Simulation summary

| compound | case | functional | shortest adsorbate–surface H–Ni distance [Å] |
|---|---|---|---|
| H2 on an initially clean (110) surface of NiAl | coverage 1.08 × 10¹⁴ cm⁻², molecular state | RPBE | 1.66 |